Formula  Space group  Theory  Colour CIELAB (L*)  Colour CIELAB (a*)  Colour CIELAB (b*)  Colour CIELAB (C*)
hexagonal RhNbP  P6̄2m, #189  r2SCAN meta-GGA  76  5  3  6
orthorhombic Ga₂NiLu  Cmcm, #63  r2SCAN meta-GGA  79  2  8  8
tetragonal AlZnZr₂  P4/mmm, #123  r2SCAN meta-GGA  75  2  1  3
tetragonal AlZn₃Cu₄Y₂  P4̄m2, #115  r2SCAN meta-GGA  86  -1  25  25
ScWRu2  P4/mmm  r2SCAN meta-GGA  81  -1  5  5
orthorhombic Ga₂Cu₃Ca  Cmcm, #63  r2SCAN meta-GGA  83  1  10  10
tetragonal CuCaSrBa₂  P4/mmm, #123  r2SCAN meta-GGA  82  0.00  16  16
monoclinic PdNb₂Se₆  C2/m, #12  r²SCAN+rVV10  68  1  0.00  1
orthorhombic ZnPd₂Sr₂  Immm, #71  r2SCAN meta-GGA  75  -5  6  8
tetragonal PtHfCa  P4/nmm, #129  r2SCAN meta-GGA  76  -5  16  17
trigonal In₆Pd₂Rh  P3̄m1, #164  r2SCAN meta-GGA  81  7  5  9
tetragonal ZnCuSc₄  P4/mmm, #123  r2SCAN meta-GGA  76  -3  7  7